LiAg3 in Pm-3m | vdW-DF-cx | mean atomic volume 16.3 Å^3/atom
VMoP2 in P-3m1 | PET-MAD-S 1.6 (machine-learned potential) | bulk modulus B 187 GPa